Formula  Symmetry  Theory  Average volume per atom [Å³/atom]
tetragonal InAuSe2  #115  r²SCAN+rVV10  27.2